Simulation summary

When the neutral Se vacancy (site 1 of 2) in Sn5Se4 (P21/c) (36 atoms per supercell) is calculated with GGA-PBEsol, the calculated E_LUMO − E_HOMO is 0.000 eV. When a neutral Se-on-Cr antisite (site 1 of 3) in TlCr5Se8 (C2/m) (28-atom cell) is calculated with r²SCAN, the calculated E_LUMO − E_HOMO is 0.000 eV. When Ir on the Te site in paratellurite (tellurium(IV) oxide) (sublattice concentration 1/8) is calculated with HSE (remark: doubtful), the calculated E_LUMO − E_HOMO is 1.236 eV. We ran HSE on neutral interstitial I in CoRb2I4 (P21/m) (28 atoms per supercell) and found that its calculated E_LUMO − E_HOMO is 1.238 eV, its net spin magnetisation per cell is 11 Bohr magnetons and its maximum spin magnetic moment on a single atom is 2.574 Bohr magnetons. We ran GGA-PBEsol on neutral interstitial Sb in AlGa6As6Sb (R3m) (42 atoms per supercell) and found that its calculated E_LUMO − E_HOMO is 0.000 eV. We ran r²SCAN on In on the Mg site in AuMgF5 (P-1) (sublattice concentration 1/4) and found that its calculated E_LUMO − E_HOMO is 0.767 eV. When the neutral O vacancy (next to 1 Al) in AlLuMgO4 (R3m) (28 atoms per supercell) is calculated with HISS, the calculated E_LUMO − E_HOMO is 3.197 eV. We ran HSE on As substituting for Te in HgTe (F-43m) (12.5% As) and found that its calculated E_LUMO − E_HOMO is 0.000 eV. When Hg2Cd3S2Se3 (R3m) is calculated with DFT-LDA, the calculated E_LUMO − E_HOMO is 0.000 eV. We ran PBEsol+D3(BJ) on ordered CdS0.5Se0.5 (P-1) and found that its calculated E_LUMO − E_HOMO is 0.000 eV. We ran HSE on Zr on the W site in C40 tungsten silicide (16.7% Zr-doped) and found that its calculated E_LUMO − E_HOMO is 0.000 eV. We ran DFT-LDA on Se on the O site in Ru2SrO6 (P-31m) (sublattice concentration 1/18) and found that its calculated E_LUMO − E_HOMO is 0.000 eV. When FeZn11Mg4Se8Te8 (P3m1) is calculated with HSE12, the calculated E_LUMO − E_HOMO is 1.906 eV and the maximum spin magnetic moment on a single atom is 3.570 Bohr magnetons. When ordered InAs0.25Sb0.75 (Pmm2) is calculated with GGA-PBEsol, the calculated E_LUMO − E_HOMO is 0.000 eV. When Mn on the Al site in alpha-aluminum(III) oxide (R-3c) (sublattice concentration 1/16) is calculated with HSE, the calculated E_LUMO − E_HOMO is 2.857 eV, the net spin magnetisation per cell is 4 Bohr magnetons and the maximum spin magnetic moment on a single atom is 3.732 Bohr magnetons. When In on the Sn site (site 2 of 2) in Sn2Hf3S5Se5 (P3m1) (sublattice concentration 1/6) is calculated with HSE, the calculated E_LUMO − E_HOMO is 0.000 eV. We ran RS-DDH on Sb substituting for Se (next to 3 Mg and 1 Zn) in Mg2CdZn2Se5 (Imm2) (2.86% Sb) and found that its calculated E_LUMO − E_HOMO is 1.486 eV, its net spin magnetisation per cell is 1 Bohr magnetons and its maximum spin magnetic moment on a single atom is 0.289 Bohr magnetons. We ran HSE on Cd on the In site (site 4 of 5) in GaIn5P2Sb4 (Pmm2) (sublattice concentration 1/10) and found that its calculated E_LUMO − E_HOMO is 0.000 eV. We ran DFT-LDA on In on the Si site in PdTiSi (Pnma) (sublattice concentration 1/8) and found that its calculated E_LUMO − E_HOMO is 0.000 eV. When P on the Te site in BiIn4Te2 (I41/amd) (sublattice concentration 1/8) is calculated with HSE, the calculated E_LUMO − E_HOMO is 0.000 eV. When CrMgCs2H6 (P-3m1) is calculated with HSE, the calculated E_LUMO − E_HOMO is 2.120 eV and the maximum spin magnetic moment on a single atom is 1.987 Bohr magnetons. We ran DFT-LDA on CoB2SnO6 (R-3) and found that its calculated E_LUMO − E_HOMO is 0.156 eV. When As on the In site in indium mononitride (sublattice concentration 1/24) is calculated with r²SCAN, the calculated E_LUMO − E_HOMO is 0.000 eV. When H substituting for O (next to 4 La) in La2Sn2O7 (Fd-3m) (1 in 28) is calculated with PBE0, the calculated E_LUMO − E_HOMO is 0.000 eV. When Si substituting for In in In2Al2AsSb3 (C2) (1 in 8) is calculated with DFT-LDA, the calculated E_LUMO − E_HOMO is 0.000 eV. We ran HSE06+D3(BJ) on Re on the Ti site in 1T-titanium disulphide (P-3m1) (sublattice concentration 1/9) and found that its calculated E_LUMO − E_HOMO is 0.000 eV. When Ga4In4SeTe7 (Pm) is calculated with DFT-LDA, the calculated E_LUMO − E_HOMO is 0.172 eV. We ran HSE on Ga8P3As2Sb3 (P3m1) and found that its calculated E_LUMO − E_HOMO is 0.050 eV. We ran HSE on the neutral vanadium vacancy in SbVO4 (I41md) (24 atoms per supercell) and found that its calculated E_LUMO − E_HOMO is 2.179 eV, its net spin magnetisation per cell is 3 Bohr magnetons and its maximum spin magnetic moment on a single atom is 0.888 Bohr magnetons. When the neutral In vacancy (site 5 of 6) in In2NP (Cm) (36 atoms per supercell) is calculated with r²SCAN (remark: doubtful: the moment doesn't fit the electron count, so bands are partly filled on this k-mesh), the calculated E_LUMO − E_HOMO is 0.000 eV. When Fe on the Te site in h-gallium monotelluride (sublattice concentration 1/16) is calculated with DFT-LDA (remark: doubtful: the moment doesn't fit the electron count, so bands are partly filled on this k-mesh), the calculated E_LUMO − E_HOMO is 0.000 eV. When F substituting for O (site 2 of 2) in In2CrAlO6 (R3) (16.7% F) is calculated with HISS, the calculated E_LUMO − E_HOMO is 2.434 eV, the net spin magnetisation per cell is 4 Bohr magnetons and the maximum spin magnetic moment on a single atom is 3.313 Bohr magnetons.